Calculated properties

optB86b-vdW run on carbon diselenide (CSe₂) (space group #64) finished: magnetic moment = 0.00 μB/atom
r2SCAN+rVV10 run on BaRhPb (space group #62) finished: magnetic moment = 0.00 μB/atom
r2SCAN run on HfTaN₂ (space group #57) finished: magnetic moment = 0.00 μB/atom
r2SCAN run on alpha-MgPd₃ (space group #139) finished: magnetic moment = 0.00 μB/atom
r2SCAN+U+rVV10 run on Tl₂CuAsO₄ (space group #4) finished: magnetic moment = 0.00 μB/atom
r2SCAN run on Zr₆CN₂ (space group #162) (remark: the magnetic order is undecided) finished: magnetic moment = 0.23 μB/atom
r2SCAN+U run on Cu₂Nb₂O₇ (space group #2) (remark: the magnetic order is undecided) finished: magnetic moment = 0.00 μB/atom
HSE06 run on NaZn₂InTe₄ (space group #82) finished: magnetic moment = 0.00 μB/atom
r2SCAN+rVV10 run on GaVF₆ (space group #148) (remark: the magnetic order is undecided) finished: magnetic moment = 0.25 μB/atom
r2SCAN run on HfPtSi (space group Pnma) finished: magnetic moment = 0.00 μB/atom
rev-vdW-DF2 run on CaGa₂P₂ (space group #194) finished: magnetic moment = 0.00 μB/atom
r2SCAN run on YMg₂In₃ (space group #65) finished: magnetic moment = 0.00 μB/atom
r2SCAN run on Ca₂LaGa₄ (space group #71) finished: magnetic moment = 0.00 μB/atom
r2SCAN run on Mg₂HgO₃ (space group #164) finished: magnetic moment = 0.00 μB/atom
B3LYP run on Ba₂ZnN₂ (space group #139) finished: magnetic moment = 0.00 μB/atom
r2SCAN run on Ca₂CdZn₂S₅ (space group #119) finished: magnetic moment = 0.00 μB/atom
r2SCAN run on In₂AlP₃ (space group #9) finished: magnetic moment = 0.00 μB/atom
rev-vdW-DF2 run on baddeleyite-type niobium(V) oxynitride (space group #14) finished: magnetic moment = 0.00 μB/atom
r2SCAN run on PuPb₂ (space group #141) finished: magnetic moment = 0.00 μB/atom
r2SCAN+D4 run on ordered GeSe₀.₂₅S₀.₇₅ (space group #2) finished: magnetic moment = 0.00 μB/atom
r2SCANh run on CuNbN2 (space group R-3m) finished: magnetic moment = 0.00 μB/atom
r2SCAN run on MnCo₃Ga₄ (space group #8) (remark: the magnetic order is undecided) finished: magnetic moment = 0.91 μB/atom
r2SCANh run on Ga2AlN3 (space group Imm2) finished: magnetic moment = 0.00 μB/atom
r2SCAN+U run on AlMoO₃ (space group #14) finished: magnetic moment = 0.00 μB/atom
r2SCAN run on Mg₂ZrSn (space group #225) finished: magnetic moment = 0.47 μB/atom
r2SCAN run on Cu2ZrSeS2 (space group C2/m) finished: magnetic moment = 0.00 μB/atom
r2SCAN+U run on GaTaO4 (space group I41md) finished: magnetic moment = 0.00 μB/atom
r2SCAN run on Sc₄Ni₂C₅ (space group #25) finished: magnetic moment = 0.00 μB/atom
r2SCAN run on BaAs₂O₆ (space group #15) finished: magnetic moment = 0.00 μB/atom
r2SCAN run on SnGe₂O₆ (space group #15) finished: magnetic moment = 0.00 μB/atom
r2SCAN+rVV10 run on Ca₃Rh₂Bi₃ (space group #123) (remark: the magnetic order is undecided) finished: magnetic moment = 0.10 μB/atom
HSE06+D3 run on La4Pt2I3 (space group P-3m1) finished: magnetic moment = 0.00 μB/atom